Within HSE06 (relaxed in HSE06), a-In-Ti-O (In:Ti = 5:1) containing an H_i defect (remark: a learned potential made the glass; not checked against measurements) is found to have a σ_sites of the minimum single-hop proton hopping barrier to another O, q = +1 of 0.32 eV.